## BiCu2O2Se2Y (P4mm), Ti(Y) defect, 1 out of 4
DFT (r2SCAN) results
net magnetic moment of the simulation cell (spin only): 1 μB
largest local magnetic moment (spin contribution): 0.691 μB

## Cd6SSe2Te3 (Pmm2), neutral Te-on-Cd antisite (site 1 of 4), 24-atom cell
DFT (r2SCAN) results
remark: doubtful: the moment doesn't fit the electron count, so bands are partly filled on this k-mesh
net magnetic moment of the simulation cell (spin only): 0.666 μB
largest local magnetic moment (spin contribution): 0.217 μB

## Mo2Se5TeV, Al(Mo) defect (next to 4 Se and 2 Te) in a sheet, 1 out of 6
DFT-PBEsol results
remark: doubtful
net magnetic moment of the simulation cell (spin only): 0.000 μB

## Co4Fe3Pd3 (P3m1), Cu(Pd) defect (site 3 of 3), with 11.1% copper
BEEF-vdW results
remark: doubtful: differences from other cells or methods may come from unequal k-meshes, smearings or other settings
net magnetic moment of the simulation cell (spin only): 47.04 μB

## B3N6NaSr4 (Im-3m), Vac(N)[0] defect, 28-atom simulation cell
r²SCAN+D3(BJ)-ATM results
net magnetic moment of the simulation cell (spin only): 0.976 μB
largest local magnetic moment (spin contribution): 0.084 μB

## AlSb, W(Al) defect, 1 out of 27
DFT-PBEsol results
remark: doubtful: the moment doesn't fit the electron count, so bands are partly filled on this k-mesh
net magnetic moment of the simulation cell (spin only): 2.75 μB
largest local magnetic moment (spin contribution): 1.583 μB

## ZnSiPAs (I212121), Ge substituting for As, 1 in 8
hybrid DFT (HSE06) results
remark: doubtful
net magnetic moment of the simulation cell (spin only): 1 μB

## Au2Ba5O8 (I4/mmm), Zn(Au) defect, 1 out of 4
DFT-PBEsol results
net magnetic moment of the simulation cell (spin only): 0.959 μB
largest local magnetic moment (spin contribution): 0.162 μB

## O7SrV3 (Pmmn), Cl(O) defect (2-fold site), 1 out of 28
N12 results
net magnetic moment of the simulation cell (spin only): 13 μB
largest local magnetic moment (spin contribution): 1.785 μB

## Cs4CuKO2Se (P4/mmm), I(Se) defect, 1 out of 4
PBEsol+D3(BJ) results
remark: doubtful: the moment doesn't fit the electron count, so bands are partly filled on this k-mesh
net magnetic moment of the simulation cell (spin only): 0.750 μB
largest local magnetic moment (spin contribution): 0.009 μB

## Al3As2InP2 (P3m1), Vac(As)[0] defect (next to 4 Al), 32-atom simulation cell
DFT (r2SCAN) results
remark: doubtful: the moment doesn't fit the electron count, so bands are partly filled on this k-mesh
net magnetic moment of the simulation cell (spin only): 0.778 μB
largest local magnetic moment (spin contribution): 0.077 μB

## HgS3Te3Zn5 (P3m1), Al(Zn) defect (site 1 of 5), 1 out of 15
DFT-PBEsol results
remark: doubtful
net magnetic moment of the simulation cell (spin only): 0.334 μB
largest local magnetic moment (spin contribution): 0.031 μB

## CdPb4STe4 (C2/m), Vac(Pb)[0] defect (next to 6 Te), 30-atom simulation cell
DFT (LDA) results
remark: doubtful
net magnetic moment of the simulation cell (spin only): 0.011 μB

## FeLaO3 (Pnma), S(O) defect (5-fold site), 1 out of 24
HSEsol results
remark: doubtful
net magnetic moment of the simulation cell (spin only): 32 μB

## Cl3CrRb (P-1), Cl(i)[0] defect, 30-atom simulation cell
GAM results
remark: not the ground state
net magnetic moment of the simulation cell (spin only): 23 μB
largest local magnetic moment (spin contribution): 3.757 μB

## K2NbO6Ta (Imm2), Vac(O)[0] defect (site 1 of 3), 30-atom simulation cell
DFT-PBEsol results
remark: doubtful: the moment doesn't fit the electron count, so bands are partly filled on this k-mesh
net magnetic moment of the simulation cell (spin only): 0.601 μB
largest local magnetic moment (spin contribution): 0.058 μB

## HfO6Sr2Ti (C2/m), Ta(Ti) defect, 1 out of 4
DFT (r2SCAN) results
remark: doubtful: the moment doesn't fit the electron count, so bands are partly filled on this k-mesh
net magnetic moment of the simulation cell (spin only): 0.771 μB
largest local magnetic moment (spin contribution): 0.227 μB

## BaIn2Te4 (Cccm), Bi(Te) defect (site 1 of 2), 1 out of 16
WC results
net magnetic moment of the simulation cell (spin only): 1 μB
largest local magnetic moment (spin contribution): 0.663 μB

## FeLa2LiO6 (R-3), Re(Fe) defect, 1 out of 4
DFT (r2SCAN) results
remark: not the ground state
net magnetic moment of the simulation cell (spin only): 7 μB
largest local magnetic moment (spin contribution): 1.993 μB

## Rb2NaInI4 (P2/m), Te substituting for I (next to 2 In, 1 Na and 3 Rb), 1 in 16
DFT (r2SCAN) results
net magnetic moment of the simulation cell (spin only): 1 μB
largest local magnetic moment (spin contribution): 0.247 μB

## AgNCO (Cmcm), Si substituting for O, 12.5% Si
DFT (LDA) results
remark: doubtful: the moment doesn't fit the electron count, so bands are partly filled on this k-mesh
net magnetic moment of the simulation cell (spin only): 1.261 μB
largest local magnetic moment (spin contribution): 0.161 μB

## SrAgBiSe3 (P21/m), Sn substituting for Bi, 1 in 4
DFT (r2SCAN) results
net magnetic moment of the simulation cell (spin only): 0.926 μB
largest local magnetic moment (spin contribution): 0.178 μB

## YIrZn4 (F-43m), neutral Ir vacancy, 24-atom cell
TM results
remark: doubtful
net magnetic moment of the simulation cell (spin only): 1 μB

## Br6PbRb4 (R-3c), In(Pb) defect, 1 out of 4
r²SCAN+rVV10 results
net magnetic moment of the simulation cell (spin only): 1 μB
largest local magnetic moment (spin contribution): 0.388 μB

## BiCd2O6Y (R3), Vac(Bi)[0] defect, 40-atom simulation cell
DFT (LDA) results
net magnetic moment of the simulation cell (spin only): 5 μB
largest local magnetic moment (spin contribution): 0.709 μB

## Cr2MnSe4 (Fd-3m), Cr(Mn)[0] defect, 28-atom simulation cell
r²SCAN+SOC results
net magnetic moment of the simulation cell (spin only): 43.01 μB
largest local magnetic moment (spin contribution): 4.320 μB
largest absolute orbital contribution to an atom's magnetic moment: 0.018 μB

## Cd4Se3Te (Pc), Sb substituting for Se (site 1 of 3), 1 in 12
DFT (r2SCAN) results
remark: doubtful
net magnetic moment of the simulation cell (spin only): 0.167 μB
largest local magnetic moment (spin contribution): 0.042 μB

## AsIn6NP4 (P3m1), Vac(P)[0] defect (site 1 of 4), 36-atom simulation cell
r²SCAN+D3(BJ)-ATM results
remark: doubtful
net magnetic moment of the simulation cell (spin only): 0.269 μB
largest local magnetic moment (spin contribution): 0.029 μB

## Br4KRb2Tl (P2/m), Te(Br) defect (next to 2 K, 3 Rb and 1 Tl), 1 out of 16
TM results
net magnetic moment of the simulation cell (spin only): 1 μB
largest local magnetic moment (spin contribution): 0.332 μB

## In4MgO8Zn (R3m), Cd(In) defect (4-fold site), with 25% cadmium
DFT-PBEsol results
net magnetic moment of the simulation cell (spin only): 1 μB
largest local magnetic moment (spin contribution): 0.153 μB

## LaVO4 (P21/c), Sn substituting for V, 1 in 4
r²SCAN+D3(BJ)-ATM results
net magnetic moment of the simulation cell (spin only): 1 μB
largest local magnetic moment (spin contribution): 0.714 μB

## HMnNiO3 (Cmc2_1), Li(i)[0] defect, 24-atom simulation cell
GAM results
remark: doubtful
net magnetic moment of the simulation cell (spin only): 0.046 μB
largest local magnetic moment (spin contribution): 4.007 μB